crystal & symmetry & system & functional & remark & result \\
\hline
unimolecular dissociation pathway Mo(O$_2$CH)$_3$⁻ → O$_2$CH⁻ + Mo(O$_2$CH)$_2$ in vacuum & - & - & ωB97M-V//ωB97X-D3(BJ) & not checked against measurements & dissociation energy at 0 K 1.91 eV \\
gas-phase reaction Ca(dmae)2 → Ca(dmae) + dmae & - & dmae: 2-dimethylaminoethoxo & a collision-limit estimate on r2SCAN-D4//PBE0-D3(BJ) & not checked against measurements & log10 of an upper bound on the high-pressure rate constant in s⁻¹ (200 °C) -25.2; log10 of an upper bound on the high-pressure rate constant in s⁻¹ (300 °C) -17.1; log10 of an upper bound on the high-pressure rate constant in s⁻¹ (400 °C) -11.5 \\
the gas-phase dissociative ionization e⁻ + CH2=CF → C2HF + H⁺ + 2 e⁻ & - & parent molecule: 1-fluorovinyl radical & ωB97M-V//ωB97X-D3(BJ) & not checked against measurements & thermochemical threshold energy at 0 K 15.61 eV \\
Si(111) capped by a monolayer of H, one on each topmost Si & - & etch step (*Si)SiF3 + H(g) → *Si• + SiHF3(g) (H• breaking the last Si-Si back bond), surface area of 1.15 nm² per cell & r2SCAN+rVV10 & not checked against measurements & reaction energy (from the separated reactants to the separated products) -1.05 eV; reaction energy (from the separated reactants to the adsorbed products, before desorption) -1.25 eV; desorption energy of the gaseous product 0.20 eV \\
AbC/AcB structure of antiparallel (AP) bilayer PtS$_2$ & - & compressive normal stress of 2 GPa across the layers, letters run bottom to top, capital letters denote anions & LDA & not checked against measurements & interlayer spacing between the facing atomic planes 2.456 Å; electrostatic potential step (vacuum above minus below) 167.0 mV; interlayer shear mode of rigid layers 27.7 cm-1; interlayer breathing mode of rigid layers 45.4 cm-1; mean electrostatic potential at the upper layer's atoms minus the lower's 154.7 mV \\
adsorbed MoOF$_3$ on Mo(110) & - & - & RPBE//rev-vdW-DF2 & the same calculation in rev-vdW-DF2 missed its lab check on binding energies & harmonic free energy of adsorption at 10 Pa (200 °C) -1.36 eV; harmonic free energy of adsorption at 10 Pa (300 °C) -1.05 eV; harmonic free energy of adsorption at 10 Pa (400 °C) -0.74 eV \\
Sn$_5$Li$_{13}$ & No. 164 & r2SCAN-optimized geometry & GGA-PBEsol & - & product ρλ of resistivity and mean free path (constant mean free path, along a) 21.1 ×10⁻¹⁶ Ω m²; product ρλ of resistivity and mean free path (constant mean free path, along c) 43.7 ×10⁻¹⁶ Ω m²; product ρλ of resistivity and mean free path (constant mean free path, from the conductivity's mean over directions) 25.5 ×10⁻¹⁶ Ω m² \\
SF$_4$ on an otherwise clean Ru(0001) surface & - & molecularly adsorbed at 0.99 per nm² & r2SCAN+rVV10 & at best metastable, as a reacted form is lower in r2SCAN+rVV10 & net Bader charge on the adsorbate -0.80 e; work function change on adsorption 0.57 eV \\
interstitial H in amorphous In-Ga-Zn oxide (In:Ga:Zn = 2:1:1) & - & 171-atom sample no. 5, Fermi level at the conduction band minimum, against ½H2 & HSE & a learned potential made the glass; the activation energy is too high, to judge by measurements & lowest formation energy plus long-range migration barrier (charge +1) 0.23 eV \\
indium gallium zinc oxide & No. 10 & Hg-on-Ga substitution (HgGa), Ga and Zn ordered in rows, charge -1, atom: O with 1 Ga at 1.83 Å, 2 Zn at 1.92 to 2.12 Å and 1 Hg at 2.27 Å, 2.3 Å from the defect & PBEsol ΔSCF on r2SCAN geometries & such values missed their lab check & core-level O 1s binding-energy shift (relative to the same site in the perfect crystal) -0.92 eV; core-level O 1s binding-energy shift (relative to the mean over O's sites in the perfect crystal) -0.66 eV \\
layered hexagonal (held flat) AlN with Ga on 16.7% of the cation sites & - & stress-free, one quasi-random Al40Ga8N48 cell & r²SCAN & - & lattice constant a 3.296 Å; lattice constant c 4.229 Å \\
cluster of 3 W atoms on the bare TiC(100) surface & - & - & r2SCAN+rVV10 & this method missed its lab check; reactions weren't searched for, so a lower one may exist & energy of a form that breaks surface bonds, relative to the lowest intact form -0.44 eV \\
F-43m InAs containing 6.6×10²⁰ cm⁻³ of Ge_As defects (3.7% of As sites) & - & periodically repeated neutral impurity, at the pure host's r2SCAN+rVV10 lattice constants, SOC not included & LAK on r2SCAN geometries & not checked against measurements & Fermi level below the valence band edge 0.191 eV; Fermi level below the conduction band edge 0.703 eV \\
breakup of surface-bound CH$_2$CH into surface-bound CH$_2$C and H fragments on (021)-oriented, Si-terminated C49 TiSi$_2$ (crystal axes chosen so that a < c < b) & - & - & r2SCAN+rVV10//rev-vdW-DF2 & the same calculation in rev-vdW-DF2 missed its lab check & activation barrier from the adsorbed reactant 0.74 eV \\
180° domain boundary on (11$\bar{2}$0) in wurtzite GaN & - & armchair wall separating inversion domains & HSE06 on r2SCAN+rVV10 geometries & not checked against measurements; small changes of the gap are unreliable & calculated band gap (of a single domain, on the supercell's k-mesh) 3.22 eV; calculated band gap (with the walls, on the supercell's k-mesh) 3.23 eV; valence band edge relative to a single domain's 0.03 eV; conduction band edge relative to a single domain's 0.04 eV \\
the gas-phase reaction InCl2(NMe2) → InHCl2 + MeN=CH2 & - & - & transition-state theory on ωB97M(2)//PBE0-D3(BJ) & not checked against measurements & log10 of the high-pressure rate constant in s⁻¹ (200 °C) -5.2; log10 of the high-pressure rate constant in s⁻¹ (300 °C) -1.9; log10 of the high-pressure rate constant in s⁻¹ (400 °C) 0.4 \\
amorphous SiO$_2$ with 1.4 free OH groups per nm² & - & one impact of a neutral 15 eV Ar atom, incident along the normal, aimed at a point 0.1 Å from the middle of the widest gap between the top atoms, on a line that passes 0.78 Å from O 3.4 Å below the top and 1.48 Å from Si 3.7 Å below the top, slab at 0 K, at the moment of the greatest force on the projectile & r2SCAN+rVV10 on r2SCAN geometries & not checked against measurements; one trajectory, not a mean; a learned potential made the glass & potential energy (relative to the slab at rest and the projectile far away) 5.17 eV \\
m-phase ZrO$_2$ (P21/c) containing lanthanum at 6.25% and niobium at 6.25% of all cations & - & epitaxially strained to the (001) plane of the polar phase at +2% biaxial strain, in its own lowest-energy orientation, single Zr$_{28}$La$_2$Nb$_2$O$_{64}$ SQS & r²SCAN & not checked against measurements & shortest edge of the pseudocubic cell 5.191 Å; middle edge of the pseudocubic cell 5.211 Å; longest edge of the pseudocubic cell 5.418 Å \\
rutile GeO2 & P42/mnm & W on Ge's site, in its lowest form at each charge & HSE & not checked against measurements & lowest principal value of the elastic dipole (positive if it expands the crystal) (charge +2, Fermi level at the valence band top) 4.8 eV; middle principal value of the elastic dipole (positive if it expands the crystal) (charge +2, Fermi level at the valence band top) 12.3 eV; highest principal value of the elastic dipole (positive if it expands the crystal) (charge +2, Fermi level at the valence band top) 16.4 eV \\
wurtzite Al$_{0.67}$Sc$_{0.33}$N co-doped with Mg (4.17% of cation sites) and Si (4.17% of cation sites) & - & zero external stress, random alloy modelled by one Al$_{28}$Sc$_{16}$Si$_2$Mg$_2$N$_{48}$ SQS, no domain walls & GGA-PBEsol & not checked against measurements & piezoelectric constant e33 2.62 C/m²; piezoelectric constant e31 -0.74 C/m²; piezoelectric constant e15 -0.26 C/m²; piezoelectric constant e31,f of a clamped film -2.63 C/m² \\
Au$_2$CaSi$_2$ & No. 139 & r2SCAN-optimized geometry & GGA-PBEsol & - & mean Fermi velocity 9.40 ×10⁵ m/s \\
nickel disilicide & No. 225 & randomly distributed P_Si substitutional defects, concentration 4% on the silicon sublattice, 2.9 per 100 sites overall, frozen ions, orientationally averaged & PBEsol + Kubo-Greenwood & not checked against measurements; the extrapolation to zero broadening is over 20% unsure & residual resistivity 16.0 μΩ cm; residual resistivity per defect concentration 5.5 μΩ cm per % of sites \\
polar orthorhombic (Pca21) HfO$_2$ with Sr on 3.12% of the cation sites and compensating vacancies on 1.56% of the O sites & - & Hf$_{31}$SrO$_{63}$ SQS (one configuration), (111) film, in-plane strain +2% biaxial, single domain, long axis labelled 1, polarization axis labelled 3 with its sense taken from the fluorite parent & GGA-PBEsol & not checked against measurements & elastic constant C44 79 GPa; elastic constant C55 64 GPa; elastic constant C66 102 GPa \\
Zr + Ta system (two neutral atoms in free space) & - & state: lowest found, energy reference: free atoms & scalar-relativistic CCSD(T) & not checked against measurements; lacks spin-orbit coupling, which matters here & interaction energy (1.1 Å apart) 133.8 eV; interaction energy (1.2 Å apart) 82.94 eV; interaction energy (1.3 Å apart) 50.72 eV; interaction energy (1.4 Å apart) 30.03 eV; interaction energy (1.5 Å apart) 16.87 eV; interaction energy (1.6 Å apart) 8.624 eV \\
SiC & F-43m & recoiling C atom, bonded to 4 Si, 184-atom cell at 0 K, kicked about 3° off [-1-1-1], 3° from pointing at a bonded neighbour, on a line that passes 0.1 Å from the Si atom 1.9 Å ahead, one trajectory after a recoil of 46.9 eV & r2SCAN molecular dynamics & - & potential energy over the perfect crystal's (at 24.18 fs) 23.95 eV; potential energy over the perfect crystal's (at 36.8 fs) 32.56 eV; potential energy over the perfect crystal's (at 54.84 fs) 37.23 eV; potential energy over the perfect crystal's (at 81.18 fs) 32.79 eV; potential energy over the perfect crystal's (at 120.77 fs) 29.86 eV; potential energy over the perfect crystal's (at 182.19 fs) 26.38 eV \\
CH$_3$N(a) → CH$_3$(a) + N(a) on Al$_3$Sc(111)-Al/Sc & - & - & optB88-vdW//rev-vdW-DF2 & not checked against measurements & reaction energy (each species adsorbed separately) 0.13 eV \\
a-InGaZnO (In:Ga:Zn = 3:1:2) & - & O atom (bonded to 3 In at 2.07 to 2.15 Å), pristine structure from quench run 5 & HSE06 on r2SCAN geometries & such values missed their lab check; a learned potential made the glass & quadrupole coupling C_Q of ¹⁷O 5.33 MHz \\
clean amorphous HfO$_2$ surface & - & reaction Hf* + 2 BF3(g) → [2 B in Hf's place, with 2 F adsorbed]* + HfF4(g) at a top Hf atom (originally bonded to 5 O), surface area of 1.19 nm² per cell & rev-vdW-DF2//r2SCAN+rVV10 & not checked against measurements; one patch of a glass that a learned potential made & reaction energy of the conversion -2.45 eV \\
the gas-phase dissociative ionization e⁻ + SiCl(OH) → SiCl + OH⁺ + 2 e⁻ & - & - & ωB97M-V//ωB97X-D3(BJ) & not checked against measurements & thermochemical threshold energy at 0 K 18.35 eV \\
the gas-phase protolysis CoCp2 + HCOOH → Co(HCOO)Cp + CpH & - & - & ωB97M-V//ωB97X-D3(BJ) & this method missed its lab check on transition metals' reaction enthalpies & reaction enthalpy at 298 K 8.5 kJ/mol; Gibbs energy of reaction at 100 °C and 1 bar -6.8 kJ/mol; Gibbs energy of reaction at 200 °C and 1 bar -10.8 kJ/mol; Gibbs energy of reaction at 300 °C and 1 bar -14.7 kJ/mol; Gibbs energy of reaction at 400 °C and 1 bar -18.5 kJ/mol \\
[WO$_2$(OH)$_2$(H$_2$O)$_2$]⁰(aq) & - & dist. oct., spin mult. 1 & ωB97M-V/SMD//B3LYP-D4 with no outer waters & - & intrinsic atomic orbital charge on W 2.06 e; mean intrinsic atomic orbital charge per oxo ligand -0.73 e; mean intrinsic atomic orbital charge per hydroxide ligand -0.44 e; mean intrinsic atomic orbital charge per water ligand 0.14 e; intrinsic atomic orbital charge on the most positive H 0.435 e \\
H abstraction from adsorbed AlH$_2$(N(CH$_3$)$_2$), giving AlH(N(CH$_3$)$_2$)* + H*, on Al-terminated RuAl(100) & - & - & r2SCAN+rVV10//rev-vdW-DF2 & this method puts whole depositions too far uphill & reaction energy (each species adsorbed separately) 0.80 eV \\